DFT results

crystal & symmetry & system & functional & remark & result \\
\hline
WTa$_{2}$CN$_{2}$ & No. 38 & -1.5% uniaxial strain along [010] & GGA-PBE & - & near-Fermi-level density of states (DOS, window half-width ≈ 0.2 eV) 0.138 states/eV per atom; strain energy 3.594 meV/atom; uniaxial stress σ (positive in tension) -6.615 GPa \\
Pd$_2$GeSi & P2$_1$, #4 & - & rev-vdW-DF2 & - & near-Fermi-level density of states (DOS, window half-width ≈ 0.2 eV) 0.304 states/eV per atom \\
Ti$_4$Ru$_5$Ni & P4/mmm, #123 & -1.5% (110) biaxial strain, out-of-plane dimension fixed & GGA-PBEsol & - & near-Fermi-level density of states (DOS, window half-width ≈ 0.2 eV) 0.784 states/eV per atom; spin polarisation in the vicinity of the Fermi level -10.22 %; highest spin moment of any atom 0.542 μB; strain energy 11.21 meV/atom; average of the two in-plane principal stresses (tension taken as positive) -8.988 GPa \\
AuZn$_3$ & R$\bar{3}$m, #166 & - & SCAN & - & near-Fermi-level density of states (DOS, window half-width ≈ 0.2 eV) 0.257 states/eV per atom \\
NbMnSi & P$\bar{6}$2m, #189 & - & GGA-PBEsol & - & near-Fermi-level density of states (DOS, window half-width ≈ 0.2 eV) 0.685 states/eV per atom; spin polarisation in the vicinity of the Fermi level 40.41 %; highest spin moment of any atom 0.679 μB \\
LaZn & Pm$\bar{3}$m, #221 & - & GGA-PBE & - & near-Fermi-level density of states (DOS, window half-width ≈ 0.2 eV) 1.005 states/eV per atom; mean magnitude of the group velocity on the Fermi surface 4.409 10⁵ m/s; isotropic shear modulus μ (Hill approximation) 26.64 GPa; E$_{VRH}$ 67.40 GPa; elastic stiffness constant C$_{11}$ 67.32 GPa; elastic stiffness constant C$_{12}$ 38.03 GPa \\
InGaPSb & R3m & - & PW91 & - & near-Fermi-level density of states (DOS, window half-width ≈ 0.2 eV) 0.159 states/eV per atom; mean magnitude of the group velocity on the Fermi surface 3.623 10⁵ m/s \\
HfTaW & Imma, #74 & - & revPBE & - & near-Fermi-level density of states (DOS, window half-width ≈ 0.2 eV) 1.105 states/eV per atom \\
Na6GeSe & P-6m2 & - & SCAN & - & near-Fermi-level density of states (DOS, window half-width ≈ 0.2 eV) 0.232 states/eV per atom \\
antiperovskite Fe$_3$ZnC & - & - & GGA-PBE & - & near-Fermi-level density of states (DOS, window half-width ≈ 0.2 eV) 0.685 states/eV per atom; spin polarisation in the vicinity of the Fermi level -72.02 %; highest spin moment of any atom 1.413 μB \\
NbPt$_2$Se$_6$ & C2/m, #12 & - & PBE+D3(BJ) & - & near-Fermi-level density of states (DOS, window half-width ≈ 0.2 eV) 0.611 states/eV per atom \\
TiZrCu & I4mm & - & PW91 & - & near-Fermi-level density of states (DOS, window half-width ≈ 0.2 eV) 0.605 states/eV per atom; mean magnitude of the group velocity on the Fermi surface 3.492 10⁵ m/s \\
YPSe2Te2 & P-6m2 & - & LDA & - & near-Fermi-level density of states (DOS, window half-width ≈ 0.2 eV) 0.436 states/eV per atom \\
CaAl$_2$Si$_2$ & P$\bar{3}$m1, #164 & - & GGA-PBEsol & - & near-Fermi-level density of states (DOS, window half-width ≈ 0.2 eV) 0.146 states/eV per atom; direction-averaged Drude plasma frequency 2.328 eV; intraband plasma frequency ω$_p$ (E ∥ ab) 2.550 eV; c-axis unscreened plasma energy 1.805 eV; directionally averaged resistivity–mean free path product 51.02 10⁻¹⁶ Ω m²; ρ$_{0λ}$ within the basal plane 45.13 10⁻¹⁶ Ω m² \\
alpha-titanium & P6$_3$/mmc, #194 & (0001) biaxial strain, ε = +0.8% & r²SCAN & - & near-Fermi-level density of states (DOS, window half-width ≈ 0.2 eV) 0.839 states/eV per atom; mean magnitude of the group velocity on the Fermi surface 3.365 10⁵ m/s \\
W$_2$MoCrN$_4$ & Cm, #8 & - & GGA-PBE & doubtful & near-Fermi-level density of states (DOS, window half-width ≈ 0.2 eV) 0.516 states/eV per atom \\